According to r2SCAN meta-GGA, CuAlS₂ (Pmc2₁, no. 26) has a shear modulus of elasticity of 37 GPa and a tensile modulus of 98 GPa.

According to r2SCAN meta-GGA, the (10-10) surface of CoIr (P63/mmc) has a surface energy of 2.4 J m-2.

At the r2SCAN+rVV10 level, PdTe₄ (C2/m, no. 12) shows a ΔH_f of -0.2 eV/atom.

At the r2SCAN meta-GGA level, SrZnTe₂ (P4̄2₁m, no. 113) shows a crystallographic density D_x of 5.11 g/cm^3, an energy above the convex hull of competing phases of 51 meV/atom and an atomisation energy per atom of 3.21 eV/atom.

At the r2SCAN meta-GGA level, Ti2W13Mn (R-3m) shows a magnetic moment per atom of 0.1 μ_B/atom.

According to r2SCAN+rVV10, Zn₂GaO₃(NO₃) (Ima2, no. 46) has a crystallographic density D_x of 4.47 g/cm^3, an energy above the convex hull of competing phases of 78 meV/atom and an atomisation energy per atom of 4.10 eV/atom.

According to r2SCAN meta-GGA, K₄BN₂Cl (Pmm2, no. 25) has a ΔH_f of -1.0 eV/atom.

At the LDA against the same mixture relaxed again level, Ba2CaRuSb3 (P1) (compare: mixture) shows a LDA energy relative to the mixture of competing phases of 73 meV/atom.